Simulation summary

Crystal; Symmetry; Method; Atomic volume [Å³ per atom]
ordered PbZr0.5Hf0.25Ti0.25O3; Amm2; PBEsol; 13.8